First-principles data

Compound & Symmetry & Functional & Shortest distance between two atoms [Å] \\
\hline
Ca4PdIn & C2/c & r²SCAN & 2.991 \\